Computed values

monoclinic Co3RuAg6Cu6 (Pm, #6) / HSE12 (remark: doubtful: it includes the strain energy of another functional's geometry) / energy of mixing from Co2Ag3Cu3 and Ru2Ag3Cu3 in the R-3m structure: -14.57 meV/atom